Computed values

AgSrLiSiS$_{4}$ in I$\bar{4}$, carriers: holes, per-atom: 0.1
functional: GGA-PBEsol
critical temperature for superconductivity with p-type doping of 0.1 holes per atom: 2.9 K
superconducting critical temperature T$_{c}$ at a hole doping of 0.1 per atom (anisotropic theory): 3.5 K
EPC constant λ for p-type doping of 0.1 holes/atom: 0.65
logarithmic average phonon frequency ω$_{log}$ at 0.1 holes per atom: 10.0 meV